Computed values

PBE0-D3(BJ)/SMD//B3LYP-D4 gives the Si-N bond-breaking reaction in wet etching of silicon nitride by aqueous F⁻ (cluster model Si(NH2)2F-NHSiH3) (1 further explicit water, etchant at 1 mol/L, associative path) (remark: this method missed its lab check; with so few waters the separated reactants lie too high, so the etchant seems too reactive) a complexation free energy at 25 °C (reactant complex minus separated reactants) of 10.3 kJ/mol, a Gibbs free energy of the first transition state (Si-F bond formation) relative to the separated reactants at 25 °C of 29.8 kJ/mol, a Gibbs free energy of the intermediate (adduct) relative to the separated reactants at 25 °C of -20.3 kJ/mol, a ΔG_TS2 (Si-N breaking + H transfer, T = 25 °C, relative to the free reactants) of 66.0 kJ/mol and a free energy of the product complex with respect to the isolated reactants at 25 °C of -34.7 kJ/mol.

ωB97M-V/SMD//B3LYP-D4 predicts that the aqueous cleavage of the Si-O bond of Si(OSiH3)2(SiH3)-OSiH3 (a cluster model of silicon's native oxide) by HF with H3O⁺ (3 extra explicit H2O, [preassociated etchant] = 1 M, associative mechanism) (remark: this method missed its lab check) has a complexation free energy at 25 °C (reactant complex minus separated reactants) of 40.7 kJ/mol, a free energy of activation from the separated reactants to the first transition state at 25 °C (Si–F bond formation with 3 hydrogen transfers) of 63.0 kJ/mol, a relative Gibbs energy of intermediate 1 (adduct, 25 °C, separated reactants = 0) of 45.2 kJ/mol, a ΔG of the second intermediate vs. separated reactants (adduct, 25 °C) of 44.5 kJ/mol, a ΔG_TS2 relative to the free reactants (Si-O breaking, T = 25 °C) of 52.6 kJ/mol and a free energy of the product complex with respect to the isolated reactants at 25 °C of 22.3 kJ/mol.